{"formula": "double perovskite MgO6OsSr2", "xc": "HSE06", "heat of formation [eV per atom]": -2.24}
{"formula": "B2CS2Si", "sg": "P3m1", "xc": "r2SCAN", "net spin moment [Bohr magnetons per atom]": 0.00}
{"formula": "Ga2Mg3N4", "sg": "C2/c", "xc": "r2SCAN", "crystal density [g/cm3]": 4.40, "cohesive energy per atom [eV per atom]": 3.79, "DOS at the Fermi level [per eV per atom]": 0.006}
{"formula": "Ba3RuO6", "sg": "P21/c", "xc": "r2SCAN", "crystal density [g/cm3]": 6.06, "ΔE vs. competing phases [meV atom⁻¹]": 57, "cohesive energy per atom [eV per atom]": 5.21}
{"formula": "MgMo2O7", "sg": "P21/c", "xc": "HSE06", "calculated bandgap [eV]": 5.11}
{"formula": "LiB2C5N", "sg": "Imm2", "case": "(010) surface", "xc": "r2SCAN", "E_vac − E_VBM [eV]": 2.39}
{"formula": "Cu2AuGe", "sg": "Cmmm", "xc": "r2SCAN", "volume per atom [Å³/atom]": 15.7}
{"formula": "ScRhSn2", "sg": "Pbam", "case": "no spin", "xc": "r2SCAN", "volume per atom [Å³/atom]": 20.1}